Computed values

* the reaction Co(CO)3(NO)(g) + 3/2 O2(g) → Co(s) + 3 CO2(g) + NO(g): RPBE//rev-vdW-DF2 (remark: this method missed its lab check, putting depositions too far uphill) reaction energy (electronic) -5.66 eV, ΔG_rxn (200 °C, each gas at 1 bar) -6.32 eV, ΔG_rxn (300 °C, each gas at 1 bar) -6.46 eV, ΔG_rxn (400 °C, each gas at 1 bar) -6.60 eV
* interstitial H near the interface of SiO2 on relaxed Si0.25Ge0.75(001), 1.0 Å past interface 2 into the amorphous SiO₂, for q = +1 bound to 1 Ge + 1 Si, for q = -1 bound to 1 Si: HISS (remark: one site in one model; a metastable level in HSE06; the same calculation in HSE06 missed its lab check) E(+1/0) − EV, with EV of Si₀.₂₅Ge₀.₇₅ 0.76 eV
* amorphous In-Ga-Zn-O (In:Ga:Zn = 5:1:3), O atom (bonded to 3 In and 1 Zn; 2.74 Å from the defect) at an O vacancy with one H 2.5 Å away (charge -1; as H on metal; the missing O was bonded to 3 In and 1 Zn; the metals nearest to the vacant site are In at 1.6 Å, In at 1.8 Å, Zn at 2.7 Å, In at 2.7 Å and In at 3.3 Å): r2SCAN meta-GGA (remark: such values missed their lab check; a learned potential made the glass; metals trap two of the electrons, and in HSE06 such forms are almost never as stable as charge +1) electric quadrupole coupling constant C_Q of the O-17 nucleus 1.94 MHz, asymmetry ηQ of the quadrupole coupling tensor 0.71
* the reaction OCHCC(O)O* → CHCC(O)O* + O* on Ir(100): harmonic transition-state theory on rev-vdW-DF2 (remark: this method missed its lab check on barriers; the barrier may be too low, as DFT didn't follow the whole path) log10 kf(200 °C) in s⁻¹ 2.2, log10 kf(300 °C) in s⁻¹ 4.1, log10 kf(400 °C) in s⁻¹ 5.5, log10 of the reverse rate constant in s⁻¹ at 300 °C, per site at unit coverages 5.5
* the gas-phase dissociative electron attachment e⁻ + Te(tBu)Cl → Te(tBu) + Cl⁻: r2SCAN-D4//ωB97X-D3(BJ) (remark: not checked against measurements) 0 K thermochemical limit for the reaction -0.83 eV
* non-crystalline Ga-Zn oxide of metal composition Ga:Zn = 1:1, O atom (bonded to 1 Ga and 2 Zn; 2.78 Å from the defect) at interstitial H (charge -1; as H on metal; nearest metals Zn at 1.6 Å, Zn at 1.8 Å, Ga at 2.8 Å, Zn at 2.9 Å and Zn at 2.9 Å): HSE06 on r2SCAN geometries (remark: such values missed their lab check; a learned potential made the glass; usually not the lowest form at this charge) electric quadrupole coupling constant C_Q of the O-17 nucleus 5.72 MHz
* amorphous HfO2 with 6.7 F per nm², ligand transfer F* + GaCl3 → Cl* + GaFCl2, which hands Cl to a top Hf atom (originally bonded to 5 F and 1 O), 1.19 nm² cell: HSE06-D3(BJ)//r2SCAN+rVV10 (remark: r2SCAN+rVV10 missed its lab check on barriers; a higher saddle may lie on the way; a lower path may exist; a more strongly bound state lies off this path; one patch of a glass that a learned potential made; the barrier may be largely the molecule's release from another site; the surface is metastable, as it has a lower form) effective activation energy Ea,eff (largest uphill climb from any state to a later one, desorption included) 2.27 eV
* adsorbate-free cubic-phase TaN(100) with structural distortion, N atom (bonded to 2 C and Hf) of intact adsorbed Hf(NEtMe)4, coverage 0.65 × 10¹⁴ cm⁻²: r2SCAN on r2SCAN+rVV10 geometries (remark: the thin slab distorts; the surface is metastable, as it has a lower form) N Bader charge (ground state) -1.31 e
* C-doped Pca2₁ ZrO₂ with C substituting on 3.12% of the anion sublattice and compensating O vacancies on 3.12% of O sites, no external stress, supercell composition Zr₃₂C₂O₆₀: r2SCAN+rVV10 average Bader charge of Zr 2.65 e, average Bader charge of O -1.35 e, average Bader charge of C -1.92 e
* reactant complex of the gas-phase oxidative addition Ir(Me-amd)(CO)2 + SiH2Cl2 → Ir(Me-amd)(SiH2Cl)Cl(CO)2, singlet; Me-amd: N,N'-dimethylacetamidinate: PW6B95-D3(BJ)//ωB97X-D3(BJ) (remark: not checked against measurements) H(298 K) − ΣH(free reactants, 298 K) -26.4 kJ mol⁻¹
* wurtzite Al₀.₆₇Sc₀.₃₃N(0001) capacitor with short-circuited Mo(110) electrodes, 8 cation planes thick, ordered alloy with zigzag chains of the rarer cation, bcc Mo strained to fit the film, single domain, with 1/3 F added for each outermost cation at its top interface, polarized toward the top interface, planes counted from the interface that the polarization points away from: r2SCAN+rVV10 (remark: not checked against measurements) mean net Bader charge on the cations of cation layer 1 2.18 e, mean net Bader charge on the cations of cation layer 2 2.23 e, mean net Bader charge on the cations of cation layer 3 2.23 e, mean net Bader charge on the cations of cation layer 4 2.22 e, mean net Bader charge on the cations of cation layer 5 2.22 e, mean net Bader charge on the cations of cation layer 6 2.22 e
* zinc-blende GaP, Cu-on-Ga substitution, charge 0, spin 1, about C3v symmetry, nucleus: Cu with 4 P at 2.27 to 2.32 Å, part of the defect and with the most spin: HSE06 hybrid DFT (remark: not checked against measurements; sensitive to the k-mesh; rough, as it's sensitive to the k-mesh) e²Qq/h for ⁶³Cu 47.7 MHz, asymmetry of the EFG tensor 0.00